{"compound": "rhombohedral MnPtBr6", "space_group": "No. 148", "method": "PBEsol+DMFT", "maximum dynamically screened moment of a d shell in the paramagnetic state [μ_B]": 4.803, "maximum instantaneous local moment of a d shell [μ_B]": 4.824}
{"compound": "tetragonal V5Mo", "space_group": "No. 123", "method": "r²SCAN", "remark": "without LO-TO splitting", "top zone-centre optical mode [cm-1]": 284}
{"compound": "monoclinic Mg2HfO4", "space_group": "No. 12", "method": "HSE", "a-axis lattice constant [angstrom]": 10.97, "cell parameter along the b axis [angstrom]": 3.289, "lattice parameter c [angstrom]": 5.117, "D_calc [g/cm3]": 5.459, "avg. NN distance r_NN [angstrom]": 1.975, "conventional-cell β [deg]": 106.5}
{"compound": "cubic Ge6SiO8", "space_group": "No. 216", "method": "GGA-PBEsol", "Hill-averaged Poisson ratio": 0.266, "longitudinal sound velocity v_l (polycrystalline) [km s⁻¹]": 4.144, "transverse elastic wave velocity in the polycrystal [km s⁻¹]": 2.339, "Debye temperature (elastic) [K]": 308.4}
{"compound": "orthorhombic ordered AlAs0.2Sb0.8", "space_group": "No. 44", "method": "HLE16", "remark": "doubtful", "direction-averaged optical dielectric constant": 9.582, "orientationally averaged refractive index in the long-wavelength limit": 3.095}
{"compound": "CdSnAs2", "space_group": "P-4m2", "system": "+1.2% biaxial strain in the (001) plane", "method": "r²SCAN", "total energy per atom referenced to zero strain [meV per atom]": 1.677, "average of the two in-plane principal stresses (tension taken as positive) [GPa]": 0.824}
{"compound": "monoclinic Cs2TeBr4I2", "space_group": "No. 12", "method": "r²SCAN", "lowest optical phonon frequency at Γ (imaginary shown as negative) [cm-1]": 16.04, "direction-averaged optical dielectric constant": 4.081, "orientationally averaged refractive index in the long-wavelength limit": 2.020}
{"compound": "rhombohedral ordered PbSe0.8Te0.2", "space_group": "No. 166", "system": "biaxially strained by +1% in the (0001) plane", "method": "HISS+SOC", "calculated electronic band gap [eV]": 0.17}